harmonic transition-state theory on RPBE//rev-vdW-DF2 gives the surface reaction Si3H8(ads) → SiH3SiH2SiH2(ads) + H(ads) on C49-TiSi2(021) with Si termination (lattice parameters a < c < b) (remark: an adsorbate has partly split; the barrier may be too low, as DFT didn't follow the whole path; the reactant is unbound in this method, so this means little) a decadic logarithm of the forward rate coefficient in s⁻¹ at 200 °C of 11.3, a decadic logarithm of the forward rate coefficient in s⁻¹ at 300 °C of 11.6 and a decadic logarithm of the forward rate coefficient in s⁻¹ at 400 °C of 11.9.
ωB97M-V/SMD//B3LYP-D4 predicts that the first transition state in the aqueous cleavage of the Si-O bond of SiF3-OSiH3 (a cluster model of SiO2) by H2SO4 (3 further explicit waters, etchant at 1 mol/L, its parts already together, associative path; at this point: Si-O forms) has a Wiberg bond index of the Si–O bond to the leaving group of 0.75, an IAO partial charge of the central Si of 2.05 e, a charge of the departing O atom in the intrinsic atomic orbital basis of -1.01 e and a Wiberg bond index (WBI) for the incipient Si–O bond of 0.26.
hybrid DFT (HSE06) predicts that a C dangling bond (backed by three C) near the interface of SiO2 on diamond(111) (0.8 Å into the diamond from interface 2, total charge 0, reaction: C• + H2 → C-H + H) (remark: one path at one site in one model; not checked against measurements) has an EIS relative to neutral DB + H2(g) of 0.75 eV, a ΔETS vs. DB⁰ + H2(g) of 0.83 eV, an energy of the final state with respect to the neutral dangling bond plus free H2 of 0.51 eV and an E(separated products) − E(separated reactants) of 0.04 eV.
hybrid DFT (HSE06) gives vacancy-mediated B diffusion on the Si sublattice in 4H-SiC (path: the lowest for long-range travel within one plane, charge -2) (remark: the pair may not be bound; not checked against measurements) a migration barrier Em of 3.45 eV.
PBEsol on HSE06 geometries predicts that a vacancy of O in Si2N2O [Cmc21] (charge -1, spin 1/2, about C1 symmetry, nucleus: Si with 1 O at 1.63 Å and 3 N at 1.72 to 1.74 Å, 4.85 Å from the atom with the most spin) (remark: the isotropic part lacks core polarization) has an isotropic hyperfine interaction with the ²⁹Si nucleus of -57.5 MHz and a ²⁹Si anisotropic HFCC A_aniso (A∥ = A_iso + 2A_aniso) of -1.98 MHz.
r2SCAN+rVV10 with HSE06 band edges predicts that Fe substituting for Ge (Fe_Ge) in alpha-GeTe (under the most favourable growth conditions for the dopant, Δμ_Fe = -0.13 eV and Δμ_Ge = 0 eV relative to the elemental phases) (remark: not checked against measurements) has a defect formation energy at the valence band maximum (q = +1) of 0.91 eV, a defect formation energy at the valence band maximum (q = 0) of 0.74 eV, a defect formation energy at the valence band maximum (q = -1) of 1.23 eV and a formation energy with the Fermi level at midgap of 0.74 eV.
DFT (r2SCAN) predicts that a freestanding [100]-oriented nanowire, 0.46 nm in diameter, of Ta [Im-3m] (3 atoms per unit cell, T = 300 K, transport along the wire axis) (remark: not checked against measurements; magnetic here, unlike the bulk, perhaps spuriously; functionals differ widely on its moments; another spin state competes) has a Sharvin conductance of 2.02 G₀, a ballistic Landauer conductance per cross-sectional area G/A of 0.955 ×10¹⁵ S/m², a ballistic conductance per unit area relative to bulk of 0.543, a fraction of bulk conductivity at the same constant scattering time of 0.402 and a majority-spin fraction of the ballistic conductance of 25 %.
r2SCAN+rVV10 predicts that P21/c HfO2 (lattice-matched to the polar phase's (111) plane under +2% biaxial strain, in its own preferred orientation by energy) has a mass density of 10.547 g/cm³ and an effective polar phonon wavenumber of 340 1/cm.
rev-vdW-DF2 predicts that the reaction Al(CH3CH(CH2)CH3)(Me-amd)* → Al(CH3CH(CH2)CH3)* + Me-amd* on Al/Rh-terminated RhAl(110) (Me-amd: N,N'-dimethylacetamidinate) (remark: this method puts whole depositions too far uphill) has a ΔEr (each adsorbed species calculated separately) of 0.27 eV.
HSE06-D3(BJ)//r2SCAN+rVV10 predicts that the reaction O-[C4H12NSi]* + WF6 → O-WF5* + [C4H12NSi]F at a full inhibitor layer of bis(dimethylamino)dimethylsilane (bound by SiMe2(NMe2)2 + H* → SiC4H12N* + C2H7N; 1.8 per nm²) on amorphous Al2O3 with 7.2 OH/nm² (1.11 nm² supercell) (remark: not checked against measurements; one patch of a glass that a learned potential made; the slab has a lower form) has a ΔE, separated reactants → adsorbed products of -1.23 eV and an overall reaction energy, separated reactants to separated products of -0.64 eV.
RPBE + transition-state theory with r2SCAN vibrations gives the Lu adatom on the Lu-terminated C15 Al2Lu(100) surface (unreconstructed, termination with the lowest surface energy) (remark: the same calculation in r2SCAN missed its lab check on pure metals' adatoms; its lowest form is Lu on Al's site plus Al adatom; this ideal face wouldn't be stable in equilibrium) a base-10 logarithm of the defect's surface diffusion coefficient in cm²/s along the faster of two perpendicular axes at 300 °C of -10.1, a base-10 logarithm of the surface mass diffusivity δD in cm³/s for the stoichiometric crystal at 100 °C, along the faster of two orthogonal in-plane directions of -27.8, a base-10 logarithm of the surface mass diffusivity δD in cm³/s for the stoichiometric crystal at 300 °C, along the faster of two orthogonal in-plane directions of -21.5 and a base-10 logarithm of the surface mass diffusivity δD in cm³/s for the stoichiometric crystal at 400 °C, along the faster of two orthogonal in-plane directions of -19.8.
RPBE predicts that interstitial oxygen at the coincidence boundary between the (110) face of tetragonal MoSi2 and the N-terminated TiN(111) surface (one solute per 0.71 nm² of interface, lattice-matched at 4:9 surface cells with a 0.1° twist, mismatch strain of 0.9% and 0.6% taken up by TiN) (remark: the same calculation in r2SCAN missed its lab check; an idealized interface, with no sites tried inside the TiN; the fracture surfaces are metastable) has a Rice-Wang change in cleavage work per impurity atom (negative when embrittling), impurity left on the MoSi2 side of the cleaved interface of -0.96 eV.
harmonic transition-state theory on optB88-vdW//rev-vdW-DF2 gives the Mo(PF2)(PF3)* fragmentation step giving Mo(PF2)* + PF3* on an Mo(110) slab (remark: the same calculation in rev-vdW-DF2 missed its lab check on barriers; no saddle was found on the path) a decadic logarithm of the forward rate coefficient in s⁻¹ at 200 °C of 8.8, a decadic logarithm of the forward rate coefficient in s⁻¹ at 300 °C of 9.7, a decadic logarithm of the forward rate coefficient in s⁻¹ at 400 °C of 10.3 and a log10 of the reverse rate constant in s⁻¹ at 300 °C, per site at unit coverages of 12.6.
HSE06 on r2SCAN+rVV10 geometries predicts that P42/nmc-phase ZrO2 whose cation sites are 3.12% Ca and whose O sites are 1.56% vacant, the vacancies compensating the dopant (film constrained in plane to the (001) net of the polar phase, biaxially strained by -3%, own lowest-energy orientation, alloy modeled by one Zr31CaO63 SQS) (remark: not checked against measurements) has a HOMO offset relative to the polar Pca2_1 film, with levels aligned at the anions of 0.01 eV and a lowest unoccupied level relative to that of the polar Pca21 film, aligned at the anions of 0.34 eV.
r2SCAN+rVV10 gives tetragonal (P42/nmc) Hf0.5Zr0.5O2 with Ba on 6.25% of the cation sites and compensating vacancies on 3.12% of the O sites (clamped to the polar phase's (111) plane at +2% biaxial strain, in its own lowest orientation, one quasi-random Hf15Zr15Ba2O62 cell) (remark: the tetragonal cell is distorted, and is tetragonal only on average) a mass density of 7.889 g/cm³ and an effective polar phonon wavenumber of 235 1/cm.
DFT-PBEsol gives polar orthorhombic (Pca21) ZrO2 with Sr on 3.12% of the cation sites and compensating vacancies on 1.56% of the O sites ((001) film at +2% biaxial strain, one quasi-random Zr31SrO63 cell, lowest unconstrained path found for polarization reversal in 32 formula units) (remark: not checked against measurements; the path passes a structure below both polar states; its saddle is one of uniform reversal) a ferroelectric switching energy barrier of 17.1 meV per formula unit.
LAK on r2SCAN geometries predicts that an In atom (bonded to 5 O; 3.83 Å from the defect) at an O vacancy holding two H (charge 0; as two H on metals; the missing O was bonded to 1 In and 2 Ga; nearest metals Ga at 1.9 Å, Ga at 2.0 Å, In at 2.3 Å, In at 3.2 Å and Ga at 3.2 Å) in amorphous In-Ga oxide (In:Ga = 3:1) (remark: such values missed their lab check, which had only other elements; a learned potential made the glass) has a ¹¹⁵In quadrupole coupling C_Q (eQV_zz/h) of 247 MHz.
PBE0-D3(BJ)/SMD//B3LYP-D4 gives the aqueous reaction HF + Y(OH)2(OY(OH)2(H2O))(H2O) → YF(OH)2(H2O) + Y(OH)3(H2O) (undissociated molecules at 1 mol/L in pure water, no explicit solvent) (remark: checked against only a few measurements; the continuum hydrates HF too weakly) a reaction free energy at 25 °C of -22.9 kJ/mol.
rev-vdW-DF2//r2SCAN+rVV10 predicts that Mo(CO)6 adsorbed on a full inhibitor layer of acetic acid (bound by AcOH + NH2* → C2H3O2* + NH3; 4.3 per nm²), less one molecule per cell, on amorphous Si3N4 with 4.3 NH2 and 4.3 NH per 100 Å² of surface (1.16 nm² supercell) (remark: not checked against measurements; one patch of a glass that a learned potential made; the slab has a lower form) has an energy of molecular adsorption, with negative values meaning bound of -0.46 eV.
ωB97X-D3(BJ) predicts that gaseous Ru(SiCl3)Cp(CO)2 has a permanent dipole moment of 6.01 D.
harmonic transition-state theory on r2SCAN+rVV10//rev-vdW-DF2 gives the reaction SiH4* + Br* → SiH3* + HBr* on Si-terminated ZrSi2(021) (axes c < a < b) (remark: the same calculation in rev-vdW-DF2 missed its lab check on barriers; a lower path, on which other bonds change too, may exist) a log10 of the forward rate constant in site⁻¹ s⁻¹ at 200 °C and unit coverages of -6.7, a log10 of the forward rate constant in site⁻¹ s⁻¹ at 300 °C and unit coverages of -3.2, a log10 of the forward rate constant in site⁻¹ s⁻¹ at 400 °C and unit coverages of -0.8 and a log10 of the reverse rate constant in s⁻¹ at 300 °C, per site at unit coverages of 3.0.
ωB97M-V//PBE0-D3(BJ) gives the gas-phase reaction dmbd → CH3C(CH2)C(CH2)CH2 + H (dmbd: 2,3-dimethylbutadiene) (remark: not checked against measurements) a reaction enthalpy at 298 K of 377.9 kJ/mol.
PBEsol on HSE06 geometries predicts that N substituting for O (N_O) in monoclinic ZrO2 [P21/c] (charge +2, spin 1/2, on the O site with 3 Zr at a mean 2.09 Å, about C1 symmetry, nucleus: N with 1 O at 1.38 Å and 2 Zr at 2.15 to 2.26 Å, part of the defect and with the most spin) has an isotropic ¹⁴N hfcc of 20.9 MHz, a ¹⁴N anisotropic hyperfine constant b (A∥ = a + 2b) of 35.2 MHz, a ¹⁴N quadrupole coupling constant e²qQ/h of -6.34 MHz and a Voronoi spin population of the atom of 0.696 electrons.
ωB97M-V/SMD//B3LYP-D4 gives the neutral hydrolysis of the Si–H bond of SiGe in aqueous media (cluster model: Si(GeH3)2(OH)–H) (extra explicit H2O: 3, medium: pure water, mechanism: direct with no adduct, not the lowest path found) (remark: this method missed its lab check) a Gibbs free energy of activation ΔG‡ at 25 °C for the greatest climb from the reactants or any previously reached minimum of 110.6 kJ/mol.